Computed values

monoclinic Ni₄AgCuSn₂ [Pm] | PBEsol | formation energy -0.08 eV per atom
orthorhombic Ta₂NbC₃ [Immm] | r2SCAN | formation energy -0.72 eV per atom